DFT results

1. C2 Hf1 Nb1 [P4/mmm], (001) in-plane biaxial strain of +1.5%: DFT (LDA) density of states within about 0.2 eV of the Fermi level 0.304 states/eV per atom, mean Fermi velocity 7.004 10⁵ m/s
2. S1 Se1 Zr1, atomically thin sheet: DFT-PBEsol mean distance to the nearest neighbour 2.583 Å, height between the outermost atoms 3.253 Å, lattice constant a 3.688 Å, lattice constant b 19.14 Å, mean distance from the Zr site to its 6 nearest neighbours 2.613 Å
3. ScInN2 [P4/mmm]: DFT-PBE formation energy -0.92 eV/atom
4. C1 Si1 W2 [R-3m], pressurized to 3 GPa: DFT-PBE density of states within about 0.2 eV of the Fermi level 0.540 states/eV per atom, mean Fermi velocity 5.054 10⁵ m/s
5. Hf2ZrTiO8 [Pm], -1.2% uniaxial strain along [001]: DFT-PBEsol theoretical band gap 3.01 eV
6. rutile-type RuO2, pressurized to 9 GPa: WC lowest optical phonon at the zone centre (negative if imaginary) 146.3 cm⁻¹
7. Be4 Cd1 S3 Se2 [R3m]: DFT-PBEsol hole mass (harmonic mean over directions) 0.645 m_e
8. InPbSe2 [P4/mmm]: DFT (r2SCAN) volume 27.6 Å³/atom